[r2SCAN, against HSE06's band edges] Sc2Sr2O5 (space group C2/m), Ge substitutional on Sc: donor depth below Ec = 1.60 eV, acceptor level position above Ev = 3.66 eV, trap depth of the deepest defect level, relative to the nearest band edge = 1.60 eV
[r²SCAN] NiV6Si (321) (space group Pm-3): surface energy = 2.68 J/m2
[r2SCAN+rVV10] Hg7Pt2Cs3 (space group I4/mmm): net magnetic moment μ = 0.00 μB per atom
[r²SCAN] Pb3Y5 (space group P63/mcm): calculated density = 7.52 g/cm³, formation energy ΔEcp relative to the most competing phases = -73 meV/atom, cohesive energy = 4.38 eV per atom, N(EF) = 0.50 per eV per atom